- rhombohedral Bi2Se3 in R-3m, #166, Hf incorporated on the Bi sublattice (HfBi): r²SCAN+rVV10 hafnium Bader net charge at a total defect charge of +1 2.09 e
- HfF4(-111) surface, top Hf atom (originally bonded to 6 F) carrying 2 NMe2 (the surface has 2 F fewer), simulation cell with a 1.78 nm² cross-section parallel to the surface: r²SCAN+rVV10 (remark: a state may be metastable) atomic charge of Hf from Bader analysis 2.64 e, net Bader charge of all ligands -0.97 e, outward displacement of the Hf atom 0.05 Å, smallest bond length linking the hafnium atom to the surface 2.12 Å, number of bonds still linking the Hf atom to the surface 4